Task: estimate the r2SCAN+rVV10 result for a gain peak (mostly the C-H stretch of CH bonded to two C and Ir; the higher in wavenumber of 2 such) in the infrared difference spectrum (after less before, reacting groups only, field normal to the surface, 20 cm-1 line width) of the step RuCp2 → Ru(C5H5)* + C5H5* on pristine Ir(111) slab (1.0 nm² cell) (remark: not checked against measurements; the product may have lower forms).
Answer: infrared intensity gained (per cell, as that of one line of the same height) 1.3 km/mol

Q: What does rev-vdW-DF2 give for H2(ads) → 2 H(ads) on Al/Ir-terminated IrAl(110), Cl precoverage 8.8 nm⁻² (1.02 nm² cell) (remark: the barrier may be too low, as DFT didn't follow the whole path)?
A: The H-H distance in the transition state (breaking bond) is 1.48 Å, the magnitude of the transition state's imaginary frequency (rigid slab) is 467 cm-1, the net Bader charge on the adsorbate in the transition state is -0.61 e and the zero-point correction to the forward barrier is 0.03 eV.

Q: What does RPBE on r2SCAN geometries give for vacancy-mediated migration of Ge in NbSi2 (space group P6222) (on Si's site, paired with a vacancy of Si, rich limits set by the pure elements or spontaneous vacancies, ignoring other compounds) (remark: the same calculation in r2SCAN missed its lab check; diffusion in real samples may be far faster)?
A: The activation energy of diffusion with equilibrium vacancies (Nb-rich) is 2.14 eV and the activation energy of diffusion with equilibrium vacancies (Si-rich) is 2.93 eV.

Task: estimate the PBEsol + Kubo-Greenwood result for O atoms randomly occupying interstitial sites in Co2Si (space group Pnma) (3.1 per 100 lattice sites, begun with parallel moments, atoms at rest, averaged over directions) (remark: not checked against measurements; may be somewhat high, as the method gives the perfect crystal a resistivity too; unreliable and perhaps mostly an artifact, as the method gives even the perfect crystal a sizable resistivity; the host has few or slow carriers, so it may be off severalfold; any ferromagnetism of this host is weak, and may not be real).
Answer: residual resistivity of one spin channel alone (spin parallel to the starting moments) 200 μΩ cm and residual resistivity of one spin channel alone (spin antiparallel to the starting moments) 350 μΩ cm

Task: estimate the r2SCAN+rVV10 result for P42/nmc tetragonal HfO2, Ho on 18.8% of cation sites, compensating O vacancies on 4.69% of O sites (stress-free, one quasi-random Hf26Ho6O61 cell) (remark: the tetragonal cell is distorted, and is tetragonal only on average; nearer to cubic than to tetragonal).
Answer: volume per cation site 33.55 Å³

Q: What does r²SCAN give for diffusion of the Si self-interstitial along the (112)[1-10] symmetric tilt grain boundary in C11b WSi2 (remark: not checked against measurements)?
A: The migration barrier in the easiest direction minus the bulk's, plus the segregation energy is -3.60 eV.

Q: What does DD-r2SCAN give for the B_C–Vac_Si center in 4H-SiC (on the hexagonal site of Si and the quasi-cubic site of C, net spin 1 μB at charge 0 and 2 μB at charge -1, in a metastable form at charge 0) (remark: the same atoms are lower as another defect; may be a broken-symmetry spin state; such barriers missed their lab check, and real ones can be far lower)?
A: The Marcus capture barrier (hole capture at charge -1) is 0.85 eV.

Task: estimate the r²SCAN result for wurtzite-type ZnO containing In at 8.33% of cation sites and charge-balancing cation vacancies at 4.17% of cation sites (stress-free, one quasi-random Zn42In4O48 cell) (remark: not checked against measurements).
Answer: electromechanical coupling kt² 22.1 %

Q: What does CCSD(T)//ωB97X-D3(BJ) give for the gas-phase dissociative electron attachment e⁻ + SnMe2(tBu) → SnMe(tBu) + CH3⁻ (remark: not checked against measurements)?
A: The thermochemical threshold energy at 0 K is 1.66 eV.

Q: What does LAK ΔSCF on r2SCAN geometries give for an In atom (with a share of the trapped electrons; neighbours O at 2.28, 2.30, 2.30 and 2.45 Å; nearest metal Zn at 3.21 Å; 1.8 Å from the defect) at an O vacancy with one H 2.1 Å away (charge -1; as H on metal; the missing O was bonded to 3 In; the metals nearest to the vacant site are In at 1.8 Å, In at 2.1 Å, In at 2.5 Å, In at 3.7 Å and In at 3.7 Å) in amorphous 3:1:2 indium-gallium-zinc oxide (remark: not checked against measurements; a learned potential made the glass; the structure isn't a minimum in HSE06; it may ionize in a larger cell; metals trap two of the electrons, and in HSE06 such forms are almost never as stable as charge +1; without the cell's charged background, about 0.2 eV higher per unit of positive charge)?
A: The core-level In 3d binding-energy shift (relative to its element's mean in the defect-free film) is -0.74 eV.

Q: What does LAK on r2SCAN geometries give for an In atom (bonded to 6 O; 3.51 Å from the defect) at interstitial H (charge -1; as a hydroxyl; nearest metals In at 2.4 Å, In at 2.5 Å, In at 2.5 Å, In at 2.9 Å and Ga at 3.2 Å) in amorphous indium-gallium oxide (2:1 In:Ga) (remark: such values missed their lab check, which had only other elements; a learned potential made the glass; it may ionize in a larger cell; metals trap two of the electrons, and in HSE06 such forms are almost never as stable as charge +1; includes a lasting rearrangement of the glass)?
A: The quadrupole coupling C_Q of ¹¹⁵In is 234 MHz.

Q: What does PBEsol on r2SCAN+rVV10 geometries give for a free-standing (001) film of 6 cation layers cut from monoclinic (P21/c) ZrO2 (2×1 cell, bare, doped with 2 In for Zr and 1 O vacancy per 54 Å² cell, dopants in the outermost cation layer) (remark: the same calculation in r2SCAN+rVV10 missed its lab check; the doped film is only metastable with the dopants in the middle)?
A: The segregation energy from the film's middle (negative if favorable) is -0.752 eV per In.

Task: estimate the r2SCAN+rVV10 result for the ligand transfer F* + HI → I* + HF, which hands I to a top Al atom (originally bonded to 5 F) on α-AlF3(11-20) surface (1.39 nm² cell).
Answer: zero-point correction to the activation barrier (from the adsorbed state) -0.05 eV, zero-point correction to the transition-state energy (relative to the separated reactants) 0.00 eV, zero-point correction to the adsorption energy before reaction 0.04 eV and zero-point correction to the reaction energy (from the separated reactants to the separated products) 0.06 eV

Q: What does r2SCAN+rVV10 give for polar Pca2₁ HfO2 with cation-site fractions of 6.25% Al and 3.12% Mo (stress-free, one quasi-random Hf29Al2MoO64 cell)?
A: The effective coordination number of O is 3.3 and the mean bond length of O is 2.102 Å.

Q: What does r2SCAN+rVV10 give for the etch step (*Si)3SiCl + NH3(g) → (*Si)3Si(NH2) + HCl(g) (NH3 replacing Cl) on slab of Si(111) whose top-layer atoms are each capped with one Cl (1.15 nm² cell) (remark: its k-points omit Γ, so the gap may be too wide)?
A: The highest occupied level of the slab (before the step, relative to vacuum) is -6.03 eV, the lowest unoccupied level of the slab (before the step, relative to vacuum) is -4.71 eV, the highest occupied level of the slab (after the step, with any gaseous product gone, relative to vacuum) is -5.76 eV and the lowest unoccupied level of the slab (after the step, with any gaseous product gone, relative to vacuum) is -4.46 eV.

Task: estimate the DD-r2SCAN result for C on O's site next to Sn on Ga's site in β-Ga2O3 (space group C2/m) (in its lowest form at each charge) (remark: its two charges lie on unlike sites or axes; not checked against measurements).
Answer: transition level above valence band (+1/-1) 3.90 eV, pressure coefficient of the transition level's height above the valence band (+1/-1) 16 meV/GPa and pressure coefficient of the transition level's depth below the conduction band (+1/-1) 29 meV/GPa

Q: What does r2SCAN on r2SCAN+rVV10 geometries give for a surface O atom (bonded to H and Si, and to Zr of the adsorbate; donating an H bond to O; 0.1 Å above the adsorbate-free surface's top heavy atom) beside the adsorbed product of the step O-Zr(NMe2)3* + O3 → O-Zr(NMe2)2(NMeCH2-OOOH)* (earlier: Zr(NMe2)4 binds at O-H and loses NMe2 as HNMe2) on (101) surface of α-cristobalite SiO2 with a single-silanol density of 4.9 nm⁻² (coverage 0.61 per nm²) (remark: the product may have lower forms)?
A: The Bader charge of O (ground state) is -1.49 e and the Bader charge of O (with the core hole, counting its charge) is -0.91 e.

Task: estimate the r2SCAN ΔSCF on r2SCAN+rVV10 geometries result for a C atom (in CO; bonded to O, and to 3 Ti of the surface) of reacted Mo(CO)6 (split into C4MoO4 (on Ti), C (on Ti), O (on Ti) and CO (on Ti)) on pristine titanium (0001) substrate (coverage 0.84 per nm²) (remark: not checked against measurements; other products may be lower).
Answer: core-level C 1s binding-energy shift (relative to C bonded to O and Mo in gaseous hexacarbonylmolybdenum, after adding the adsorbate-free surface's work function) -5.22 eV, initial-state part of the C 1s shift (relative to C bonded to O and Mo in gaseous hexacarbonylmolybdenum, after adding the adsorbate-free surface's work function) -1.66 eV and final-state (screening) part of the C 1s shift (relative to C bonded to O and Mo in gaseous hexacarbonylmolybdenum, after adding the adsorbate-free surface's work function) -3.56 eV

Task: estimate the rev-vdW-DF2 result for the band of the O-H stretch of hydrogen-bonded OH bonded to Ga and In (the higher in wavenumber of 2 such; one mode per cell) at the reacting site before the step O-H* + O-SiH2(NEt2)* → (O)2SiH2* + HNEt2 (earlier: SiH2(NEt2)2 binds at O-H and loses NEt2 as HNEt2) on amorphous InGaZnO4 surface carrying 6.9 × 10¹⁴ OH/cm² (1.2 nm² cell) (remark: not checked against measurements; one small patch, and a learned potential made the glass).
Answer: infrared intensity (per cell, field normal to the surface) 9.7 km/mol

Task: estimate the r2SCAN+rVV10 result for a freestanding anatase-phase (I41/amd) TiO2 nanosheet with (001) faces and 6 cation layers (2×2 cell, with 6 HF taken up on each face per 57 Å² cell) (remark: not checked against measurements).
Answer: surface stress along the cell's 7.55 Å edge (positive if tensile) 1.28 N/m and surface stress perpendicular to the cell's 7.55 Å edge (positive if tensile) -0.34 N/m

Q: What does r²SCAN give for Cd_Ge in rutile GeO2 (space group P42/mnm) (net spin 1 μB at charge -1 and 0 μB at charge -2) (remark: such barriers missed their lab check, and real ones can be far lower)?
A: The classical capture barrier from the configuration-coordinate curves (electron capture at charge -1) is 0.26 eV, the Marcus capture barrier (electron capture at charge -1) is 0.32 eV and the Marcus capture barrier (hole capture at charge -2) is 0.02 eV.

Task: estimate the RPBE ΔSCF on r2SCAN+rVV10 geometries result for a Cl atom (bonded to W, and to Al of the surface; one of 4 alike) of intact adsorbed WCl5 on bare Al(111) (coverage 0.91 per nm²) (remark: its lab check passed, but had no case like this; may be in another magnetic state).
Answer: core-level Cl 2p3/2 binding energy (from the Fermi level, calibrated to one measured line) 198.49 eV

Q: What does r²SCAN give for an O atom (of a hydroxyl; neighbours Zn at 1.91 Å (which has 4 O), In at 2.29 Å (6 O); H at 0.974 Å; 0.97 Å from the defect) at an O vacancy holding two H (charge +2; as one H on metal and a hydroxyl; the missing O was bonded to 4 In; nearest metals In at 2.1 Å, In at 2.3 Å, In at 2.3 Å, In at 2.7 Å and Zn at 3.7 Å) in amorphous indium-zinc oxide (2:1 In:Zn) (remark: not checked against measurements; a learned potential made the glass; without the cell's charged background, about 0.2 eV higher per unit of positive charge; with the core hole its sign may differ)?
A: The initial-state O 1s binding-energy shift (relative to its element's mean in the defect-free film) is 0.43 eV and the initial-state O 1s binding-energy shift (relative to the same atom without the defect) is 0.72 eV.

Task: estimate the HSE06 result for the Si_Zr–Vac_O center in baddeleyite (ZrO2) (charge -1, spin 1/2, on the O site with 3 Zr at a mean 2.09 Å, about C1 symmetry, nucleus: Zr with 6 O at 2.03 to 2.31 Å and 1 Si at 2.77 Å, 2.77 Å from the atom with the most spin) (remark: the isotropic part is numerically unsure by about 3 MHz; the isotropic part lacks core polarization).
Answer: isotropic ⁹¹Zr hyperfine coupling a -9.80 MHz